Task: estimate the r2SCAN result for Fe migration by the vacancy mechanism in RuAl (Pm-3m) (on Al's site, paired with a vacancy of Al) (remark: not checked against measurements; activation energies built on it missed their lab check).
Answer: migration barrier (in all three dimensions) 3.96 eV and top of the highest hop in which the guest moves (above the lowest guest-vacancy pair) 3.96 eV